Simulation summary

We ran rev-vdW-DF2 on r²SCAN+rVV10 geometries on one CO2 molecule in organosilicate glass (SiCOH) with two methyl groups to three Si (modelled as Si27C18O45H54) (remark: not checked against measurements; the glass is a bond-switching model; in some cells one of the path's saddles is unconfirmed, so the barrier may be too low, or a lower path may be missing, or what the saddle joins is unconfirmed, or the top is approximate, as no saddle converged) and found that its barrier to permeation (highest point of the easiest path through the glass, relative to the free gas, median over 5 cells) is 0.12 eV and its barrier to diffusion (highest point of the easiest path through the glass, relative to the lowest site, median over 5 cells) is 0.40 eV.